DFT results

formula & symmetry & method & Hill shear modulus [GPa] & E$_{VRH}$ [GPa] & formation energy referenced to the P6/mmm phases of NbAu$_2$ and TaAu$_2$ [meV per atom] & ν$_{VRH}$ & speed of sound (longitudinal, polycrystalline) [km/s] & shear sound speed (polycrystalline) [km/s] \\
\hline
TaNbAu$_4$ & Cmmm & PET-OMat-S (machine-learned potential) & 64.66 & 173.4 & 0.529 & 0.341 & 3.989 & 1.961 \\